Ga_Pd (site 2 of 2) in AlPd2 (space group Pnma) (1/16 substitution) was studied in r2SCAN meta-GGA, where its unit cell dimension a equals 5.470 Å, its unit-cell edge length b equals 4.019 Å, its unit-cell parameter c equals 7.870 Å, its average of the 13 shortest interatomic distances from the doping site equals 2.791 Å and its relative change in volume per atom equals 0.567 %.
Within MACE-MPA-0 (machine-learned potential), MgSnZr (space group P4/nmm) is found to have an enthalpy of formation of -0.3 eV atom⁻¹.